compound & space group & system & method & remark & result \\
\hline
TiAlN$_{2}$ & No. 141 & Zn$_{\mathrm{Al}}$ defect, chemically ordered alloy & r²SCAN & - & QTAIM atomic charge q(Zn) 1.20 e; local magnetic moment on Zn 0.0 μB; relaxation volume 2.8 Å³; d$_{min}$(Zn-N) 2.07 angstrom \\
Zn_i in a-SiCN:H ([H] = 21 at.%) & - & charge state +1, averaged over the lowest-energy site in each cell & r²SCAN & the glass is a bond-switching model; the guest binds to a flaw of the glass in some cells; charge or spin leaves the guest in some cells & electrons lost by Zn according to Bader charge analysis 0.99 e; total magnetic moment 1 μB \\
IGZO (InGaZnO$_{4}$) & No. 10 & Mg$_{\mathrm{Zn}}$–Zn$_{\mathrm{Ga}}$ pair, Ga and Zn ordered in rows, charge -1, atom: Zn with 5 O at 1.98 to 2.34 Å, part of the defect & r²SCAN & - & Zn Bader charge q (ground state) 1.32 e; Δq$_{Bader}$(Zn) relative to the pristine bulk -0.01 e \\
Zn_i in a-SiCN:H ([H] = 39 at.%) & - & charge state +2, averaged over the lowest-energy site in each cell & r²SCAN & the glass is a bond-switching model & electrons lost by Zn according to Bader charge analysis 1.05 e; total magnetic moment 0 μB \\